Simulation summary

When Y₂SnSe (I4₁/amd) is calculated with r2SCAN+rVV10, the interband ε2 (0.5 eV) is 18, the interband ε2 (0.75 eV) is 17, the interband ε2 (1 eV) is 17, the interband ε2 (1.25 eV) is 16, the interband ε2 (1.5 eV) is 14 and the interband ε2 (2 eV) is 12. When CuGaTiTe₃ (P2₁/m) is calculated with r2SCAN+rVV10, the interband ε2 (0.5 eV) is 13, the interband ε2 (0.75 eV) is 16, the interband ε2 (1 eV) is 13, the interband ε2 (1.25 eV) is 15, the interband ε2 (1.5 eV) is 19 and the interband ε2 (2 eV) is 21. We ran r2SCAN on Sc₂Hf₂Sn₂C (I4/mmm) and found that its interband ε2 (3 eV) is 13 and its interband ε2 (5 eV) is 10. We ran r2SCAN on Ca2AuGe2Si (Fmmm) and found that its interband ε2 (0.5 eV) is 21, its interband ε2 (0.75 eV) is 27, its interband ε2 (1 eV) is 12, its interband ε2 (1.25 eV) is 14, its interband ε2 (1.5 eV) is 13 and its interband ε2 (2 eV) is 15. We ran r2SCAN on Ca₃Pd₄Al₄ (Immm) and found that its interband ε2 (0.5 eV) is 79, its interband ε2 (0.75 eV) is 39, its interband ε2 (1 eV) is 35, its interband ε2 (1.25 eV) is 28, its interband ε2 (1.5 eV) is 19 and its interband ε2 (2 eV) is 13. When Ba₂Sn₃Bi₂ (C2/m) is calculated with r2SCAN+rVV10, the interband ε2 (3 eV) is 12 and the interband ε2 (5 eV) is 6.0. When MgRhSn₄ (I4/mcm) is calculated with r2SCAN, the interband ε2 (0.5 eV) is 64, the interband ε2 (0.75 eV) is 46, the interband ε2 (1 eV) is 42, the interband ε2 (1.25 eV) is 36, the interband ε2 (1.5 eV) is 31 and the interband ε2 (2 eV) is 26. We ran r2SCAN on BaZn₂Al₂ (I4/mmm) and found that its interband ε2 (3 eV) is 14 and its interband ε2 (5 eV) is 5.5. We ran r2SCAN on V₂MnFe (P4/mmm) and found that its interband ε2 (0.5 eV) is 36, its interband ε2 (0.75 eV) is 48, its interband ε2 (1 eV) is 34, its interband ε2 (1.25 eV) is 21, its interband ε2 (1.5 eV) is 17 and its interband ε2 (2 eV) is 18. We ran r2SCAN on SrPt (P63/mmc) and found that its interband ε2 (0.5 eV) is 37, its interband ε2 (0.75 eV) is 9.7, its interband ε2 (1 eV) is 6.6, its interband ε2 (1.25 eV) is 5.6, its interband ε2 (1.5 eV) is 6.1 and its interband ε2 (2 eV) is 4.5. When CaMn2Si2 (I4/mmm) is calculated with r2SCAN, the interband ε2 (0.5 eV) is 19, the interband ε2 (0.75 eV) is 9.7, the interband ε2 (1 eV) is 7.1, the interband ε2 (1.25 eV) is 9.2, the interband ε2 (1.5 eV) is 16 and the interband ε2 (2 eV) is 26. When Mg₃Ir₂Si (Fd3̄m) is calculated with r2SCAN, the interband ε2 (0.5 eV) is 36, the interband ε2 (0.75 eV) is 30, the interband ε2 (1 eV) is 24, the interband ε2 (1.25 eV) is 22, the interband ε2 (1.5 eV) is 20 and the interband ε2 (2 eV) is 21. When MnPd₇Te₂ (I4/mmm) is calculated with r2SCAN, the interband ε2 (3 eV) is 11 and the interband ε2 (5 eV) is 4.6. When Ca₂RhO₃ (Immm) is calculated with r2SCAN, the interband ε2 (3 eV) is 1.7 and the interband ε2 (5 eV) is 2.8. When IrPd₅ (P6̄m2) is calculated with r2SCAN, the interband ε2 (3 eV) is 13 and the interband ε2 (5 eV) is 5.2. We ran r2SCAN on Ca2Pt4GaAl3 (P-4m2) and found that its interband ε2 (3 eV) is 7.0 and its interband ε2 (5 eV) is 5.7.